Within r2SCAN, Si-site Cd at a full 60° dislocation in Si (elemental silicon) in Fd-3m, no. 227 (Burgers vector 1/2⟨110⟩, line along ⟨110⟩, glide plane (111), core structure: glide set, with a 5/7 ring and its core atoms paired along the line, one defect per 15.4 Å of line) is found to have a nearest-neighbor distance of Cd at the dislocation core, charge state -1 of 2.59 Å, a q_Löwdin(Cd) at the dislocation core, defect charge q = -1 of 1.23 e, a Hirshfeld-projected atomic moment of cadmium at the dislocation core for defect charge -1 of 0.13 Bohr magnetons, a separation between the most favourable binding site and the centre of the dislocation core in charge state -1 of 3.7 Å and an excess Voronoi volume of its most stable site in the clean dislocation core, for charge state -1 of 13.2 %.

Cd on In's site at the In core of the 90° Shockley partial in InP in F-43m (Burgers vector 1/6⟨112⟩, line along ⟨110⟩, glide plane (111), core structure: glide set, with the double-period reconstruction, one defect per 16.7 Å of line) was studied in r2SCAN, where its nearest-neighbour distance of Cd in the bulk, charge state -1 equals 2.56 Å and its q_Löwdin(Cd), bulk, defect charge -1 equals 1.30 e.